Ac2ZnCoO6 in Fm-3m by r2SCAN+U => net spin moment 0.0 μB per atom
AgLaCa in P-62m by r²SCAN => Ca 3d partial density of states at the Fermi level per eV per Ca atom 0.51, La 5d partial density of states at the Fermi level per eV per La atom 1.75, La 4f partial density of states at the Fermi level per eV per La atom 0.15, Ag 4d partial density of states at the Fermi level per eV per Ag atom 0.031
LiNaO in P4/nmm by r2SCAN shifted to the HSE06 gap => direct absorption onset at α = 1 μm⁻¹ 5.11 eV, calculated blueshift of the absorption onset from the bandgap 0.01 eV, direct absorption onset at α = 10 μm⁻¹ 5.51 eV, 589 nm absorption coefficient due to k-conserving transitions 0.00 per μm, photovoltaic efficiency limit of a 0.5 μm film from direct optical transitions 0.0 %
In4TlI5 in R-3m by r2SCAN+rVV10 => E(VB) − E(VB−1) 0.33 eV